Calculated properties

Q: What does GLLB-SC give for HfTiO4 (space group P-4m2) (remark: doubtful)?
A: The electron effective mass is 1.54 m_0.

Q: What does GFN1-xTB (tight binding) give for ordered Si0.5Ge0.5C3 (space group P-4m2) (1 + 1 superlattice)?
A: The volume per atom is 8.4 Å^3/atom.

Q: What does PET-OMat-S (machine-learned potential) give for ordered Al0.25In0.25Ga0.5Sb (space group P3m1) (2 + 2 superlattice)?
A: The volume per atom is 31.7 Å^3/atom.

Q: What does LDA give for Co2Ni2SiGe3 (space group P1) (2 + 2 superlattice) (remark: doubtful: it includes the strain energy of another functional's geometry)?
A: The formation energy from the elements is -0.41 eV atom⁻¹.

Task: estimate the PBE+D3(BJ) result for a 2D sheet of ordered In0.5Ga0.5O (remark: doubtful).
Answer: ionization potential 7.36 eV

Task: estimate the LDA result for Ti2Sn (space group P63/mmc).
Answer: density of electronic states g(E) within roughly 0.4 eV on either side of the Fermi level 0.927 states/eV per atom

Q: What does SevenNet-0 (machine-learned potential) give for TaNbAsP (space group Pmm2) (4 + 4 superlattice)?
A: The formation energy from the elements is -0.74 eV atom⁻¹.

Q: What does HSE06@PBE give for a 2D sheet of molybdenum(IV) telluride (MoTe2) (two layers, turned 180°, Te over Te)?
A: The theoretical minimum direct energy gap is 1.519 eV.

Q: What does HSE06@PBE give for a 2D sheet of platinic oxide (PtO2) (two layers, turned 180°, O over a deeper O)?
A: The theoretical energy gap is 3.04 eV.

Q: What does PBEsol give for a 2D sheet of stannic sulfide (SnS2) (two layers, parallel, S over Sn)?
A: The theoretical minimum direct energy gap is 1.495 eV.

Task: estimate the Stillinger-Weber (force field) result for Hg2Zn2SeSTe2 (space group P3m1) (1 + 1 superlattice).
Answer: volume per atom 27.4 Å^3/atom

Q: What does PBEsol give for hP12-WB2 (space group P63/mmc)?
A: The formation energy from the elements is -0.38 eV atom⁻¹.